According to DFT (r2SCAN), Zr<sub>3</sub>Pt<sub>4</sub>Sb<sub>4</sub> (space group I-42m) has a F<sub>vib</sub>(50 K) of 26 meV per atom, a F<sub>vib</sub>(100 K) of 22 meV per atom, a F<sub>vib</sub>(200 K) of 0.0 meV per atom, a F<sub>vib</sub>(298 K) of -32 meV per atom, a F<sub>vib</sub>(600 K) of -176 meV per atom and a F<sub>vib</sub>(1000 K) of -427 meV per atom.
According to DFT (r2SCAN), L12 ScIr3 (space group Pm-3m) has a F<sub>vib</sub>(50 K) of 27 meV per atom, a F<sub>vib</sub>(100 K) of 23 meV per atom, a F<sub>vib</sub>(200 K) of 2 meV per atom, a F<sub>vib</sub>(298 K) of -30 meV per atom, a F<sub>vib</sub>(600 K) of -172 meV per atom and a F<sub>vib</sub>(1000 K) of -420 meV per atom.
According to r2SCAN+U, MnO<sub>2</sub> (space group P4<sub>2</sub>/m) has a F<sub>vib</sub>(50 K) of 83 meV per atom, a F<sub>vib</sub>(100 K) of 83 meV per atom, a F<sub>vib</sub>(200 K) of 78 meV per atom, a F<sub>vib</sub>(298 K) of 68 meV per atom, a F<sub>vib</sub>(600 K) of 3 meV per atom and a F<sub>vib</sub>(1000 K) of -136 meV per atom.
According to r2SCAN+rVV10, Ba<sub>6</sub>N<sub>3</sub>HCl<sub>2</sub> (space group P-3m1) has a F<sub>vib</sub>(50 K) of 31 meV per atom, a F<sub>vib</sub>(100 K) of 26 meV per atom, a F<sub>vib</sub>(200 K) of 2 meV per atom, a F<sub>vib</sub>(298 K) of -31 meV per atom, a F<sub>vib</sub>(600 K) of -177 meV per atom and a F<sub>vib</sub>(1000 K) of -430 meV per atom.
According to DFT (r2SCAN), Ir2O2F3 (space group C2/c) has a F<sub>vib</sub>(50 K) of 67 meV per atom, a F<sub>vib</sub>(100 K) of 66 meV per atom, a F<sub>vib</sub>(200 K) of 57 meV per atom, a F<sub>vib</sub>(298 K) of 41 meV per atom, a F<sub>vib</sub>(600 K) of -45 meV per atom and a F<sub>vib</sub>(1000 K) of -213 meV per atom.
At the DFT (r2SCAN) level, Cu<sub>2</sub>GeS<sub>3</sub> (space group Cmc2<sub>1</sub>) shows a F<sub>vib</sub>(50 K) of 38 meV per atom, a F<sub>vib</sub>(100 K) of 35 meV per atom, a F<sub>vib</sub>(200 K) of 18 meV per atom, a F<sub>vib</sub>(298 K) of -9 meV per atom, a F<sub>vib</sub>(600 K) of -132 meV per atom and a F<sub>vib</sub>(1000 K) of -355 meV per atom.
According to DFT (r2SCAN), maleevite (BaSi<sub>2</sub>B<sub>2</sub>O<sub>8</sub>) has a F<sub>vib</sub>(50 K) of 106 meV per atom, a F<sub>vib</sub>(100 K) of 105 meV per atom, a F<sub>vib</sub>(200 K) of 99 meV per atom, a F<sub>vib</sub>(298 K) of 87 meV per atom, a F<sub>vib</sub>(600 K) of 25 meV per atom and a F<sub>vib</sub>(1000 K) of -107 meV per atom.
According to DFT (r2SCAN), Mg2ZnSe2S (space group Cmc21) has a F<sub>vib</sub>(50 K) of 36 meV per atom, a F<sub>vib</sub>(100 K) of 32 meV per atom, a F<sub>vib</sub>(200 K) of 15 meV per atom, a F<sub>vib</sub>(298 K) of -13 meV per atom, a F<sub>vib</sub>(600 K) of -140 meV per atom and a F<sub>vib</sub>(1000 K) of -367 meV per atom.